First-principles data

crystal, symmetry, functional, remark, result
vacancy-ordered double perovskite rubidium hexachlorotitanate(IV), "Fm-3m, cubic", GGA-PBE, without LO-TO splitting, highest-frequency Γ mode without LO–TO splitting 316 cm^-1
VNbCN, P3m1, GGA-PBE, -, electronic density of states near the Fermi level (within about 0.2 eV) 0.645 states/eV per atom; average Fermi velocity 2.811 10⁵ m/s